Computed values

Q: What does HSE06 give for a GdLuO3(001) slab (Pnma) (film thickness 5.6 Å)?
A: The largest on-site spin moment is 6.946 μ_B.

Task: estimate the HSE06 result for Ba2VSeS3 (P21).
Answer: largest on-site spin moment 1.028 μ_B

Q: What does LDA give for a Se_Ga center in hexagonal YGaO3 (P63cm) (site fraction 1/6) (remark: doubtful: differences from other cells or methods may come from unequal k-meshes, smearings or other settings)?
A: The largest on-site spin moment is 0.288 μ_B.

Q: What does r2SCAN+D3(BJ)-ATM give for SbVO4 (I41md)?
A: The largest on-site spin moment is 1.620 μ_B.

Q: What does HSE03 give for a Na3HoCl6(010) slab (P21/c) (film thickness 3.6 Å)?
A: The largest on-site spin moment is 3.924 μ_B.

Task: estimate the r2SCAN+rVV10 result for Li3MnO4 (Pmn21).
Answer: largest on-site spin moment 1.581 μ_B

Task: estimate the GAM result for the (11-20) surface of Cr2GaN (R3m) (8.5 Å film) (remark: doubtful: differences from other cells or methods may come from unequal k-meshes, smearings or other settings).
Answer: largest on-site spin moment 2.773 μ_B

Q: What does r2SCAN give for a Zr_Mg center (4-fold site) in Mg2SiO4 (Cmc21) (site fraction 1/12) (remark: doubtful)?
A: The largest on-site spin moment is 0.925 μ_B.

Task: estimate the r2SCAN result for a Sc2Co3Al(10-10) slab (P63/mmc) (film thickness 8.7 Å).
Answer: largest on-site spin moment 1.748 μ_B

Task: estimate the HSE12s result for a Rb2Co2NiS4(110) slab (Fmmm) (film thickness 4.9 Å).
Answer: largest on-site spin moment 2.250 μ_B

Q: What does BEEF-vdW give for a Ga_Pb center in PbZrO3 (Imma) (site fraction 1/8) (remark: doubtful: differences from other cells or methods may come from unequal k-meshes, smearings or other settings)?
A: The largest on-site spin moment is 0.380 μ_B.

Task: estimate the PBEsol result for a C_O center in ceria (CeO2) (dopant: C, 6.25%) (remark: doubtful).
Answer: largest on-site spin moment 1.031 μ_B